Calculated properties

According to GGA-PBEsol, Hf2Pt2Co2ZnGa [P-4m2] (at 4.5 GPa) has a ΔV/V$_{0}$ of -2.264 %.